At the B3PW91 level, trigonal TiSn2S4Se2 (space group P-3m1, trigonal) shows a calculated minimum vertical band gap of 1.534 eV.
According to r2SCAN, tetragonal WRh2Ga (space group I4/mmm, tetragonal) has a mass per unit volume of 13.36 g/cm3, an average nearest-neighbor distance ⟨d_NN⟩ of 2.708 Å, a unit cell dimension a of 3.893 Å, a lattice parameter c of 7.532 Å and a mean bond length between the W site and its 12 nearest neighbours of 2.723 Å.